Simulation summary

| Formula | Space group | System | Theory | Remark | Result |
|---|---|---|---|---|---|
| polar Pca2₁ phase of HfO$_2$ with 6.25 cat.% In and compensating vacancies on 1.56% of O sites | - | uniform switching with polar-spacer interchange, (001) film, ε$_{biax}$ = -2%, one quasirandom Hf$_{30}$In$_2$O$_{63}$ cell | r2SCAN+rVV10 | not checked against measurements | switching barrier 70.1 meV per formula unit; energy of the reversed state relative to the start, with the dopants left in place 12.8 meV per formula unit; spontaneous polarization (half the charge switched along c) 55.6 μC/cm² |
| hexagonal La2O3 | P-3m1 | Ge on La's site next to interstitial O, charge 0, spin 1/2, about C1 symmetry, nucleus: La with 7 O at 2.37 to 2.67 Å, 2.63 Å from the atom with the most spin | DFT-HSE06 | this charge is never the stable one; the isotropic part lacks core polarization | isotropic ¹³⁹La hyperfine coupling a -10.5 MHz; axial ¹³⁹La hyperfine coupling b (A∥ = a + 2b) 1.11 MHz |
| V_Si near the interface of SiO$_2$ on a strain-relaxed Si$_{0.5}$Ge$_{0.5}$(001) substrate | - | depth 3.3 Å in Si$_{0.5}$Ge$_{0.5}$ from interface 2, site bonded to 2 Ge and 2 Si, E$_F$ at VBM of Si$_{0.5}$Ge$_{0.5}$, relative to Si | HISS | one site in one model; a nearby site is lower; a lower state of another sort isn't counted; includes a wider rearrangement of the stack; not checked against measurements | formation energy (charge 0) 3.80 eV |
| diamond cubic elemental silicon | #227 | selenium–gallium defect pair (SeSi–GaSi), charge 0, spin 1/2, about C3v symmetry, nucleus: Si with 4 Si at 2.35 to 2.36 Å, 3.72 Å from the atom with the most spin, mean of 6 alike | PBEsol on HSE06 geometries | probably depends on the cell's size | net spin on the atom (in its Voronoi cell) 0.013 electrons |
| amorphous In-Ga-Zn-O (In:Ga:Zn = 1:3:6) | - | O atom (bonded to 1 Ga and 3 Zn; 3.61 Å from the defect) at an O vacancy with one H 2.9 Å away (charge -1; as H on metal; the missing O was bonded to 1 Ga and 2 Zn; the metals nearest to the vacant site are Ga at 1.5 Å, Zn at 1.7 Å, Zn at 1.8 Å, Zn at 2.7 Å and Ga at 3.3 Å) | HSE06 on r2SCAN geometries | such values missed their lab check; a learned potential made the glass; metals trap two of the electrons, and in HSE06 such forms are almost never as stable as charge +1; the sign means little, as η is near 1 | quadrupole coupling C_Q of ¹⁷O 1.38 MHz |
| Ta substituting for Si at the Σ5 (310)[001] symmetric tilt grain boundary in fluorite NiSi$_2$ | - | 1 solute atom per 0.92 nm² | DFT-PBEsol | not checked against measurements; may depend strongly on the coverage; the fracture surfaces are metastable; the cut leaves faces that lie above the crystal's plain ones | Rice-Wang change in the work of separation per solute atom (negative if embrittling) (solute at its most stable site on either fracture surface) 0.85 eV |
| clean InP(110) | - | band of the rock of CH3 bonded to Si (mixed with the antisymmetric Si-C stretch of CH3 bonded to Si; the 3rd highest in wavenumber of 4 such; 2 modes per cell) at the reacting site after the step SiMe3(NMe2) → SiMe3* + NMe2*, lateral cell size 1.5 nm² | r2SCAN+rVV10 | the product may have lower forms | share of the named motion in the band 51 % |
| amorphous In-Ga-Zn-O (In:Ga:Zn = 1:4:1) | - | interstitial H (charge 0; as H on metal; nearest metals Zn at 1.7 Å, Ga at 2.1 Å, Ga at 2.6 Å, Ga at 2.7 Å and Ga at 3.1 Å) | DFT-HSE06 | not checked against measurements; a learned potential made the glass | energy relative to the mean of the two neighbouring charge states (positive if this form is never stable, counting only the hydride at -1) 2.33 eV |